DFT results

| crystal | system | functional | mean length of the stretching bonds [Å] |
|---|---|---|---|
| α-cristobalite SiO2(101) surface with 4.9 single silanol groups per nm² | band of the antisymmetric Si-O stretch of O bonded to two Si (one mode per cell) at the reacting site before the step O-SiMe3* + ZrCp(NMe2)3 → O-Zr(C5H5)(NMe2)2* + SiMe3(NMe2) (earlier: SiMe3(NMe2) binds at O-H and loses NMe2 as HNMe2), in-plane cell area of 1.6 nm² | rev-vdW-DF2 | 1.640 |